Simulation summary

Formula, Case, Method, Remark, Result
(0001) surface of ruthenium with all fcc hollow sites occupied by hydrogen atoms, "reaction RuCp2 → C10H9Ru* + H* (by C-H scission; RuCp2 = bis(cyclopentadienyl)ruthenium), 1.01 nm² cell, gas at 10 Pa", transition-state theory on optB88-vdW//r²SCAN+rVV10, r2SCAN+rVV10 missed its lab check on sticking probabilities; another reaction may be faster, "Arrhenius activation energy at 250 °C, relative to the adsorbed state 1.44 eV; log10 k_fwd (k_fwd in s⁻¹, adsorbed reactant) at 250 °C -1.4; log10 of the reverse rate constant in s⁻¹ at 250 °C 11.2; decadic logarithm of the reaction probability per incident molecule at 250 °C -12.0"
amorphous HfO2 with 6.7 OH per nm², "reaction [C4H9S]* + HfCpCl3 → Cl* + [C4H9S]Hf(C5H5)Cl2 (HfCpCl3 = trichloro(cyclopentadienyl)hafnium) at a full inhibitor layer of butanethiol (bound by BuSH + OH* → C4H9S* + H2O; 3.3 per nm²), less one molecule per cell,, 1.19 nm² cell, gas at 10 Pa", transition-state theory on r²SCAN+rVV10, not checked against measurements; an unconfirmed saddle; one patch of a glass that a learned potential made; with estimated vibrations, "log10 of the net rate per site in s⁻¹ at 150 °C, for this reaction in the absence of competing ones -5.5; log10 of the net rate per site in s⁻¹ at 250 °C, for this reaction in the absence of competing ones -1.2; log10 of the net rate per site in s⁻¹ at 350 °C, for this reaction in the absence of competing ones -0.7"
(110)-oriented silicon terminated with one hydrogen per topmost surface atom, "reaction Si-H* + HfCp(NMe2)3 → Si-Hf(C5H5)(NMe2)2* + HNMe2 (HfCp(NMe2)3 = (cyclopentadienyl)tris(dimethylamido)hafnium), 1.25 nm² cell, gas at 10 Pa", transition-state theory on HSE06-D3(BJ)//r²SCAN+rVV10, r2SCAN+rVV10 missed its lab check on sticking probabilities; a higher saddle may lie on the way, "Arrhenius activation energy at 250 °C, relative to the adsorbed state 0.64 eV; log10 k_fwd (k_fwd in s⁻¹, adsorbed reactant) at 250 °C 6.2; decadic logarithm of the reaction probability per incident molecule at 250 °C -6.7"
Mo(110) + (2×1)-O(3-fold hollow) at θ = 1/2, "reaction HfCl4 → HfCl3* + Cl* at a full inhibitor layer of (dimethylamino)trimethylsilane (bound by SiMe3(NMe2) → SiC3H9* + C2H6N*; 1.1 per nm²), 1.82 nm² cell, gas at 10 Pa", transition-state theory on optB88-vdW//r²SCAN+rVV10, "not checked against measurements; the product can fall back, so it assumes a further step that takes 1 s; with estimated vibrations", "log10 of the net rate per site in s⁻¹ at 150 °C, for this reaction in the absence of competing ones 0.2; log10 of the net rate per site in s⁻¹ at 250 °C, for this reaction in the absence of competing ones -2.4; log10 of the net rate per site in s⁻¹ at 350 °C, for this reaction in the absence of competing ones -4.2"
clean copper (111) surface, "reaction [C4H9S]* + TiBr4 → Br* + [C4H9S]TiBr3 at a full inhibitor layer of butanethiol (bound by BuSH → C4H9S* + ½ H2; 6.1 per nm²), 1.48 nm² cell, gas at 10 Pa", transition-state theory on optB88-vdW//r²SCAN+rVV10, "not checked against measurements; an inhibitor lifts off the surface, over an unknown barrier; from a constrained structure, not a true saddle; includes a rearrangement of the surface; the final products' energy is unknown; the top may be a constrained point on the way into the layer; with estimated vibrations", "log10 of the net rate per site in s⁻¹ at 250 °C, for this reaction in the absence of competing ones -25.5; log10 of the net rate per site in s⁻¹ at 400 °C, for this reaction in the absence of competing ones -19.9; log10 of the net rate per site in s⁻¹ at 550 °C, for this reaction in the absence of competing ones -16.3"
bare TiN(100) surface, "reaction 2 PC4H10O3* → PC4H10O2* + PC4H9O3* + HO* at a full inhibitor layer of butylphosphonic acid (bound by BuPO3H2 → PC4H10O3* + ½ H2; 5.6 per nm²), 1.78 nm² cell", transition-state theory on rev-vdW-DF2//r²SCAN+rVV10, r2SCAN+rVV10 missed its lab check on layers' densities and losses; other bonds change too; the products may lie far above their lowest places; with estimated vibrations, log10 of the reverse rate constant in s⁻¹ at 250 °C 12.1
clean tungsten (110) surface, "reaction C8H20NSi* + H2O → SiMe2(nBu)(NMe2) + OH* at a full inhibitor layer of butyl(dimethylamino)dimethylsilane (bound by SiMe2(nBu)(NMe2) → SiC8H20N* + ½ H2; 2.0 per nm²), 1.48 nm² cell", rev-vdW-DF2//r²SCAN+rVV10, r2SCAN+rVV10 missed its lab check on layers' densities and losses, "reaction energy from the separated reactants to the adsorbed products -0.80 eV; reaction energy including product desorption, relative to the separated reactants 0.17 eV; product desorption energy 0.98 eV"
clean (001) surface of C54-TiSi2, "H2O adsorbed on a full inhibitor layer of ethanol (bound by EtOH → C2H5O* + H*; 5.1 per nm²), 1.57 nm² cell", transition-state theory on rev-vdW-DF2//r²SCAN+rVV10, r2SCAN+rVV10 missed its lab check on layers' densities and losses; the reference surface relaxed to a lower form; the slab has a lower form, Arrhenius parameter E_a of molecular desorption at 250 °C 0.28 eV; decadic logarithm of the molecular desorption rate constant in s⁻¹ at 150 °C 12.3; decadic logarithm of the molecular desorption rate constant in s⁻¹ at 250 °C 13.0
"NH2/NH-terminated amorphous Si3N4 (4.3 NH2/nm², 4.3 NH/nm²)", "reaction N-H* + Ru(EtCp)2 → N-Ru(EtCp)* + EtCpH (Ru(EtCp)2 = bis(ethylcyclopentadienyl)ruthenium) at a full inhibitor layer of 1,2-ethanedithiol (bound by ethanedithiol + NH2* → C2H5S2* + NH3; 3.4 per nm²), less one molecule per cell,, 1.16 nm² cell", HSE06-D3(BJ)//r²SCAN+rVV10, not checked against measurements; its edge-sharing tetrahedra may be unusually reactive; one patch of a glass that a learned potential made; the reference layer relaxed to a lower form; the slab has a lower form, reaction energy from the separated reactants to the adsorbed products 1.35 eV
a-SiO2 with a surface OH coverage of 4.1 per nm², "reaction O-[C3H9Si]* + Si(OH)(OtBu)3 → O-Si(OtBu)3* + [C3H9Si]OH (Si(OH)(OtBu)3 = tris(tert-butoxy)(hydroxy)silane) at a full inhibitor layer of (dimethylamino)trimethylsilane (bound by SiMe3(NMe2) + H* → SiC3H9* + C2H7N; 2.8 per nm²), less one molecule per cell,, 1.45 nm² cell, gas at 10 Pa", transition-state theory on ωB97M-V//r²SCAN+rVV10, not checked against measurements; a higher saddle may lie on the way; one patch of a glass that a learned potential made; the slab has a lower form; with estimated vibrations, "log10 of the net rate per site in s⁻¹ at 150 °C, for this reaction in the absence of competing ones -30.1; log10 of the net rate per site in s⁻¹ at 250 °C, for this reaction in the absence of competing ones -25.1; log10 of the net rate per site in s⁻¹ at 350 °C, for this reaction in the absence of competing ones -21.7"
"native cobalt oxide, modelled as wurtzite CoO(0001) with 5.7 bridging OH/nm²", "reaction O-H* + MoO2Cl2 → O-MoO2Cl* + HCl at a full inhibitor layer of 3-hexyne (bound by hexyne + H* → C6H11*; 2.8 per nm²), less one molecule per cell,, 1.40 nm² cell, gas at 10 Pa", transition-state theory on rev-vdW-DF2//r²SCAN+rVV10, not checked against measurements; other bonds change too; this method nearly closes the oxide's gap; with estimated vibrations, "log10 of the net rate per site in s⁻¹ at 250 °C, for this reaction in the absence of competing ones 4.2; log10 of the net rate per site in s⁻¹ at 400 °C, for this reaction in the absence of competing ones 4.2; log10 of the net rate per site in s⁻¹ at 550 °C, for this reaction in the absence of competing ones 4.1"
hydroxylated monoclinic ZrO2(-111) facet bearing 4.5 bridging OH groups per square nanometer, "reaction Ru(acac)2(CO)2 → Ru(acac)(CO)2* + acac* (Ru(acac)2(CO)2 = bis(acetylacetonato)dicarbonylruthenium), 1.33 nm² cell, gas at 10 Pa", transition-state theory on rev-vdW-DF2//r²SCAN+rVV10, this method missed its lab check on sticking probabilities; a higher saddle may lie on the way, log10 of the reverse rate constant in s⁻¹ at 250 °C 0.8
GaN(0001) with 0.75 ML OH + 0.25 ML H2O on the surface Ga atoms, "reaction O-H* + MoO2Cl2 → O-MoO2Cl* + HCl, 1.05 nm² cell, gas at 10 Pa", transition-state theory on r²SCAN+rVV10, this method missed its lab check on sticking probabilities; a lower path may exist; other bonds change too; the polar slab has an unscreened field; the slab has a lower form, log10 of the reverse rate constant in s⁻¹ at 250 °C 10.6; decadic logarithm of the reaction probability per incident molecule at 250 °C -1.3
"Cu2O(100) with 5.6 bridging OH per nm² (a model of copper's native oxide), carrying the product of Mo(C6H6)2 → C12H11Mo* + H* (by C-H scission)", "reaction Mo(C6H6)(C6H5)* + H2 → Mo(C6H5)(H2)* + C6H6 (with the co-reactant's H-H bond parted), 1.43 nm² cell, gas at 10 Pa", transition-state theory on optB88-vdW//r²SCAN+rVV10, "not checked against measurements; a higher saddle may lie on the way; a lower path may exist; an approximate top, which may be no true saddle; an unconfirmed saddle; the precursor's own reaction is doubtful; with estimated vibrations", "Arrhenius activation energy at 250 °C, relative to the adsorbed state 1.42 eV; log10 k_fwd (k_fwd in s⁻¹, adsorbed reactant) at 250 °C -1.5; decadic logarithm of the reaction probability per incident molecule at 250 °C -14.4"
amorphous Al2O3 with 7.2 OH per nm², "bis(acetylacetonato)dioxomolybdenum adsorbed on a full inhibitor layer of acetic acid (bound by AcOH + OH* → C2H3O2* + H2O; 5.4 per nm²), less one molecule per cell,, 1.11 nm² cell, gas at 10 Pa", transition-state theory on ωB97M-V//r²SCAN+rVV10, not checked against measurements; one patch of a glass that a learned potential made; the reference layer relaxed to a lower form; the slab has a lower form; with estimated vibrations, "log10 θ_eq of the intact molecule at 250 °C, neglecting reactions -2.4"
"Si0.5Ge0.5(100) with OH on each dimer's Si and H on its Ge, on alternate sides of the row", "reaction O-[C3H9Si]* + Hf(NMe2)4 → O-Hf(NMe2)3* + [C3H9Si]NMe2 (Hf(NMe2)4 = tetrakis(dimethylamido)hafnium) at a full inhibitor layer of (dimethylamino)trimethylsilane (bound by SiMe3(NMe2) + H* → SiC3H9* + C2H7N; 3.3 per nm²), 1.22 nm² cell, gas at 10 Pa", transition-state theory on ωB97M-V//r²SCAN+rVV10, "not checked against measurements; from a constrained structure, not a true saddle; one random arrangement of the alloy; with estimated vibrations", "Arrhenius activation energy at 250 °C, relative to the adsorbed state 3.04 eV; log10 k_fwd (k_fwd in s⁻¹, adsorbed reactant) at 250 °C -20.5; decadic logarithm of the reaction probability per incident molecule at 250 °C -33.9"